First-principles data

gaseous Nb(NtBu)F3, name: (tert-butylimido)trifluoroniobium by G0W0@ωB97X-D3(BJ)//ωB97X-D3(BJ) (remark: not checked against measurements) → ionization energy of occupied level 7, counted from the highest, degenerate levels grouped 15.0 eV, ionization energy of occupied level 8, counted from the highest, degenerate levels grouped 15.5 eV, ionization energy of occupied level 9, counted from the highest, degenerate levels grouped 15.7 eV, ionization energy of occupied level 10, counted from the highest, degenerate levels grouped 15.7 eV, ionization energy of occupied level 11, counted from the highest, degenerate levels grouped 16.1 eV, ionization energy of occupied level 12, counted from the highest, degenerate levels grouped 16.2 eV
Σ = 13 (320)[001] symmetrical tilt grain boundary decorated with phosphorus in face-centred cubic Cu, occupying Cu lattice sites, 1.45 solutes per nm² by r2SCAN → d$_{min}$(P-Cu) 2.23 Å, net Bader charge of the P solute atom -0.59 e, normal expansion relative to the clean grain boundary -0.02 Å
H_i near the interfaces of the ZrO$_2$/SiO$_2$/Si(001) stack, 2.4 Å into the amorphous ZrO2 from interface 2, the first interface of SiO2 with ZrO2, bonded to 1 O at charge +1, bonded to 2 Zr at charge -1, Fermi level at the VBM of Si, against H2 molecules by HSE06 (remark: one site in one model; not checked against measurements) → defect formation energy in charge state -1 0.80 eV
Ag adatom on Au(100) by r²SCAN+rVV10 → energy change for site exchange with a surface atom -0.027 eV
Be at the Cu(111)/TiN(111) coincidence interface with N-terminated TiN, on the most loosely packed Cu site, 0.66 nm²/solute, 4:3 matched surface cells, rotated 30°, TiN strained by -2.4%/-2.4% by r2SCAN (remark: not checked against measurements; an idealized interface, with no sites tried inside the TiN) → E$_{seg}$ vs. substitutional solute in bulk Cu (E$_{seg}$ < 0: segregation favored) -0.02 eV
Si$_{0.5}$Ge$_{0.5}$(100)-(2×1) with one H per dimer atom, after adsorption of 4.9 HCl per nm², removal of one surface atom as GeH3(g), 1.23 nm² slab cell by rev-vdW-DF2//r²SCAN+rVV10 (remark: not checked against measurements; a rebuilt layer, which a real surface needn't reach; an upper bound; one random arrangement of the alloy) → ΔE$_{removal}$ at the most favorable site found, with any ligands drawn from the surface 2.71 eV
a-In-Zn-O (cation ratio In:Zn = 1:2), 84 O atoms, quenched structure 3, no defects by r2SCAN (remark: not checked against measurements; a learned potential made the glass) → std dev of initial-state ΔBE(O 1s) over atomic sites 0.28 eV, initial-state min(E$_B$) − ⟨E$_B$⟩ for O 1s -0.85 eV, highest O 1s binding energy shift from the atoms' average in the initial-state approximation 0.63 eV
wurtzite GaN, pair made of a Mn substitutional on Ga and a B substitutional on Ga, charge +1, spin 3/2, about C1 symmetry, nucleus: Ga with 4 N at 1.93 to 2.01 Å, 3.24 Å from the atom with the most spin by HSE06 → C$_Q$(⁶⁹Ga) 16.8 MHz, η$_Q$ 0.49, net unpaired spin inside the atomic Voronoi polyhedron 0.009 electrons, s-projected spin magnetization within the atom's PAW sphere 0.004 electrons, atomic p spin population ρ$_p$ (PAW sphere) 0.007 electrons
3-layer stack of α-In2Se3-type In2S3 (fourfold side down) in AbBcA BcCaB CaAbC stacking, anion positions in capital letters, lowest atomic plane first by optB86b-vdW (remark: not checked against measurements) → cell parameter a (kept at the isolated-layer value) 3.882 Å
Zn_i in amorphous Ta$_4$N, initially placed in the largest voids and relaxed, averaged over sites by RPBE on r²SCAN geometries (remark: the same calculation in r2SCAN missed its lab check; a learned potential made the glass; single hops understate the barrier to diffusion) → minimum migration energy for one hop 2.24 eV, solution energy at the easiest hop's saddle against bulk Zn 2.22 eV
SiH$_2$I on Si-terminated IrSi(011) (cell axes b < a < c) pre-covered with 7.6 Si/nm², slab cell with a surface area of 1.57 nm² by optB88-vdW//rev-vdW-DF2 (remark: the same calculation in rev-vdW-DF2 missed its lab check on clean surfaces) → ΔE$_{form}$ with SiH$_4$, HI and H$_2$ gases as the energy reference -1.65 eV
hydroxylated anatase TiO$_2$(001) surface (4.7 terminal OH/nm²), surface Ti atom (bonded to 6 O; 1.5 Å below the adsorbate-free surface's top heavy atom) beside intact adsorbed SiCl4, surface coverage 0.78 nm⁻² by r²SCAN ΔSCF on r²SCAN+rVV10 geometries (remark: its lab check passed, but had no case like this; the real surface's full reconstruction is left out; less sure for a transition metal in a compound) → Ti 2p3/2 BE shift from the substrate line (initial-state part only) -0.40 eV
amorphous indium hafnium zinc oxide (In:Hf:Zn = 3:1:2 in atomic ratio) with interstitial hydrogen, sample #3 (145 atoms), Fermi level at the CBM, relative to ½H$_2$ by r2SCAN (remark: a learned potential made the glass; not checked against measurements; includes a lasting rearrangement of the glass) → formation energy E$_f$ at the most favorable site for OH with two neighboring trapped electrons at charge -1 0.20 eV
gaseous AlMe2Et, name: ethyldimethylaluminium by binary-encounter-Bethe (BEB) theory on G0W0 levels//ωB97X-D3(BJ) (remark: not checked against measurements) → total electron impact ionisation cross-section at 70 eV 16.2 Å², total electron impact ionisation cross-section at 100 eV 15.5 Å², total electron impact ionisation cross-section at 200 eV 11.9 Å², total electron impact ionisation cross-section at 500 eV 6.76 Å², total electron impact ionisation cross-section at 1000 eV 4.05 Å²
wz-AlN:Ca,Hf with 16.7% Ca and 16.7% Hf as percentages of all cation sites, film orientation (0001), biaxial strain 0%, one Al$_{32}$Ca$_8$Hf$_8$N$_{48}$ SQS, switching path: uniform, via layered hexagonal by r2SCAN (remark: the same calculation in r2SCAN+rVV10 missed its lab check; real films switch at far lower fields) → intrinsic switching field from the maximum slope of the energy path, forward 28.1 MV/cm, intrinsic coercive field for backward switching, from the steepest slope of the energy path 28.2 MV/cm
monoclinic HfO$_2$(001) hydroxylated to 7.6 bridged OH groups/nm², surface Hf atom (bonded to 7 O; 1.3 Å below the adsorbate-free surface's top heavy atom) beside reacted XeF2 (split into Xe (with no bond to the surface) and 2 × F (on Hf)), surface coverage 0.95 nm⁻² by r²SCAN on r²SCAN+rVV10 geometries (remark: other products may be lower) → Hf Bader charge (ground state) 2.61 e, QTAIM charge of Hf in the presence of the core hole, including the hole's charge 2.75 e
a-Ga-Zn-O (cation ratio Ga:Zn = 1:5), O atom (bonded to 4 Zn; 2.82 Å from the defect) at an O vacancy (charge 0; the missing O was bonded to 1 Ga and 2 Zn; nearest metals Zn at 1.6 Å, Zn at 1.6 Å, Ga at 1.6 Å, Zn at 3.2 Å and Zn at 3.4 Å) by LAK on r²SCAN geometries (remark: such values missed their lab check; a learned potential made the glass) → C_Q (e²qQ/h) of ¹⁷O 2.06 MHz
V_O(2H) in amorphous InGaZnO$_4$ obtained with a 3 K/ps quench, mean value over the sites by HSE06 (relaxed in HSE06) + transition-state theory with r²SCAN prefactors (remark: a learned potential made the glass; not checked against measurements; in r2SCAN it would probably ionise first at some sites) → log10(k/s⁻¹) of the lowest-barrier metal-to-metal H hop at 100 °C, q = 0 3.6
V_O near the a-HfO$_2$/a-Al$_2$O$_3$ interface, d = 0.9 Å from interface 1 into a-Al$_2$O$_3$, first shell 2 Al / 1 Hf by HISS (remark: one site in one model; a lower structure may be missing; the same calculation in HSE06 missed its lab check) → (+2/0) charge transition level above the VBM of amorphous HfO$_2$ 4.32 eV
gaseous TiCp(OH)3, name: (cyclopentadienyl)trihydroxotitanium by binary-encounter-Bethe (BEB) theory on G0W0 levels//ωB97X-D3(BJ) (remark: not checked against measurements) → total electron impact ionisation cross-section at 10 eV 0.206 Å², total electron impact ionisation cross-section at 12 eV 0.967 Å², total electron impact ionisation cross-section at 15 eV 3.20 Å², total electron impact ionisation cross-section at 20 eV 7.69 Å², total electron impact ionisation cross-section at 30 eV 14.3 Å², total electron impact ionisation cross-section at 50 eV 20.1 Å²
bare β-Mo$_2$N(001), ordered monolayer of the carboxylic acid C19H38O2 (R-COOH → RCOO* + ½ H2, R = octadecyl), 1-molecule cell, 5.54 molecules/nm² by r²SCAN+rVV10 on rev-vdW-DF2 geometries (remark: not checked against measurements; r2SCAN+rVV10's magnetism here may be an artefact) → Φ$_{bare}$ 3.81 eV
reaction Ru(Me-amd)2(CO)2* → Ru(CH3NC(CH3)NCH2)(Me-amd)(CO)2* + H* on Al-terminated RuAl(100) precovered with 13.6 H per nm², 1.61 nm² cell, Me-amd: N,N'-dimethylacetamidinate by r²SCAN+rVV10//rev-vdW-DF2 (remark: the same calculation in rev-vdW-DF2 missed its lab check on clean surfaces' barriers; it binds differently on the clean surface) → transition-state destabilisation relative to the clean surface, both energies referenced to the gas (positive = less stable) -2.18 eV
CuAl$_2$ (space group No. 140), C16-type, [001] tensile loading, transverse and shear stresses relaxed by r2SCAN → Young's modulus E in the linear elastic regime 169 GPa
Si-O bond breaking by NH$_3$(aq) in SiO$_2$ modeled as a Si(OSiH$_3$)$_3$-OH cluster, plus 3 explicit H2O, etchant conc. 1 M, proceeding associatively by PBE0-D3(BJ)/SMD//B3LYP-D4 (remark: this method missed its lab check) → Gibbs free energy of the reactant complex relative to the separated reactants at 25 °C 15.8 kJ mol⁻¹, Gibbs energy ΔG at 25 °C of transition state 2 (2 hydrogen transfers) referenced to infinitely separated reactants 123.5 kJ mol⁻¹, second-intermediate free energy referenced to the free reactants (adduct, 25 °C) 125.5 kJ mol⁻¹, free energy of the H-transfer transition state TS3 relative to the isolated reactants at 25 °C 127.9 kJ mol⁻¹
β-Ga2O3 (space group C2/m), Li on Ga's site next to a vacancy of O, charge -1, spin 1/2, on the O site with 3 Ga at a mean 1.91 Å and the Ga site with 6 O at a mean 2.00 Å, about C1 symmetry, nucleus: Ga with 3 O at 1.85 to 1.90 Å, with the most spin by PBEsol on HSE06 geometries (remark: this charge is never the stable one; the isotropic part lacks core polarization) → A$_{iso}$(⁶⁹Ga) 2748 MHz, Ga-69 dipolar hyperfine constant A$_{dip}$ (A∥ = A$_{iso}$ + 2A_dip) 73.9 MHz
gaseous Ti(NHMe)(NMe2)3, name: tris(dimethylamido)(methylamido)titanium by ωB97X-D3(BJ) → q$_{Hirshfeld}$(Ti) 0.51 e, Hirshfeld charge on the N-methylamido ligand -0.16 e, Hirshfeld charge on each NMe2 ligand -0.12 e
4H-SiC (space group P63mc), Sc on Si's site next to interstitial F, 4H polytype, charge -2, Cs symmetry, local vibrational mode: the 4th highest of 4, mostly of atoms other than the defect's F, in a phonon gap by r2SCAN → greater of the fractional contributions to the mode kinetic energy from the 2 C neighbours 2.24 Å away from the F of the defect 0.36, fraction of the mode's kinetic energy on a C atom 2.24 Å from the defect's F atom (smaller fraction of 2 such atoms) 0.26, squared amplitude of the normalized mass-weighted eigenvector on a Sc atom 2.20 Å from the defect F 0.08, squared amplitude of the normalized mass-weighted eigenvector on a C atom 2.26 Å from the defect F 0.07, greater of the fractional contributions to the mode kinetic energy from the 2 Si neighbours 1.90 Å away from the F of the defect 0.05, fraction of the mode's kinetic energy on a Si atom 1.90 Å from the defect's F atom (smaller fraction of 2 such atoms) 0.04
Ru_i in amorphous SrTiO$_3$, defect charge +4, E$_F$ at mid-gap, mean over cells (lowest-energy site in each) by DD-PBE0 on r²SCAN geometries (remark: not checked against measurements; a learned potential made the glass) → solution energy referenced to the isolated Ru atom -3.19 eV
substitutional Si on the C site near the interface of SiO$_2$ on the polar faces of 4H-SiC, model 3, in 4H-SiC, 3.8 Å from Si-face SiO$_2$/4H-SiC(0001) interface 1, site coordinated by 4 Si by HISS (remark: one site in one model; the same calculation in HSE06 missed its lab check) → defect level (+1/0) above E$_V$ of 4H-SiC 0.45 eV
gas-phase dissociative electron attachment e⁻ + WO2(NEt2)2 → WO2(NEt2)⁻ + NEt2 by PBE0-D3(BJ)//ωB97X-D3(BJ) (remark: not checked against measurements) → E$_{th}$ (thermochemical, 0 K) 2.20 eV
lone Ag adatom on stepped Ir(111) at the B step (triangular microfacet) by transition-state theory on PBEsol with r²SCAN+rVV10's prefactor (remark: the same calculation in r2SCAN+rVV10 missed its lab check on barriers; only a scale, as the barrier is under 3 kT) → terrace diffusion hop rate per path at 250 °C 9.6e+10 s⁻¹, terrace diffusion hop rate per path at 400 °C 1.7e+11 s⁻¹
a-In–Ga–Zn–O with cation ratio In:Ga:Zn = 2:1:3, O atom (bonded to 1 In, 1 Ga and 2 Zn; 3.45 Å from the defect) at an O vacancy (charge +2; the missing O was bonded to 2 In and 1 Zn; nearest metals Zn at 2.3 Å, In at 2.3 Å, In at 2.8 Å, In at 3.1 Å and In at 3.2 Å) by LAK on r²SCAN geometries (remark: such values missed their lab check; a learned potential made the glass) → C_Q (e²qQ/h) of ¹⁷O 1.85 MHz